DFT results

| formula | symmetry | functional | remark | effective mass of electrons [m_e] |
|---|---|---|---|---|
| TaTlF₆ | R3̄ | rev-vdW-DF2 | - | 1.84 |
| MgK₂I₄ | I4/mmm | LAK | - | 0.60 |
| SnSi3S8 | P-4 | r2SCAN | - | 0.89 |
| Hg₂PbTeSSe | P2₁ | WC | - | 0.30 |
| Ca₂SrTe₃ | P3̄m1 | LDA | - | 0.33 |
| LiNaTe | P4/nmm | PBEsol | doubtful | 0.20 |
| BiRbK₂F₆ | R3 | PBEsol | - | 1.30 |
| CdZnSr₄As₄ | Cm | vdW-DF2 | doubtful: the gap is so narrow that the bands may be inverted | 0.06 |
| HgWO4 | I41/a | LDA | - | 0.54 |
| NbBaSbO₆ | Cm | HSE06 | doubtful | 0.71 |
| Bi₃Pb₆IBr₂ | C2/m | TASK | - | 0.13 |
| Ga₄TeS₃ | P3m1 | r²SCAN+rVV10 | - | 0.20 |
| HgNaSbSe₄ | I4̄ | HSE06 | - | 0.34 |
| Ca2Al2S5 | Ima2 | HSE06 | - | 0.42 |
| ZnCd₃STe₃ | R3m | AM05+U | - | 0.07 |
| ScLa₂Cs₃S₆ | Cm | WC | doubtful | 0.68 |
| RbKTl2Cl4 | P2/m | r2SCAN | - | 0.50 |
| AlGa₃SbP₃ | Pm | HISS | - | 0.30 |
| TiAs₂O₆Br₂ | P3̄ | LDA | - | 0.99 |
| YTlSe2 | P63/mmc | PBEsol | doubtful | 0.67 |
| Ti₂LaKO₆ | Imm2 | PBEsol+U | - | 1.00 |
| Zn₄BeS₃Te₂ | R3m | PBEsol | - | 0.15 |
| Ag₂Ba₂Se₃ | C2/m | r²SCAN+D3(BJ)-ATM | - | 0.22 |
| Al₂Ga₂InP₅ | Imm2 | LDA | doubtful | 0.35 |
| AlCdAsTe | R3m | PBEsol+D3(BJ) | doubtful: the gap is so narrow that the bands may be inverted | 0.05 |
| Ga3AlP2Sb2 | Cmm2 | PBEsol | doubtful: the gap is so narrow that the bands may be inverted | 0.06 |
| InAcSe₂ | P2₁/m | r2SCAN | - | 0.54 |
| AgCuY₂Sr₂Se₆ | Amm2 | r²SCAN+SOC | - | 0.67 |
| Au₂Li₆IBr₃ | C2 | r2SCAN | - | 0.52 |
| Rb₄H₃I | Pm3̄m | r2SCAN | - | 0.55 |
| BaPb2Br5Cl | Cm | PBEsol | - | 0.73 |
| TiCs₂F₄Cl₂ | C2/m | PBEsol | doubtful | 8.08 |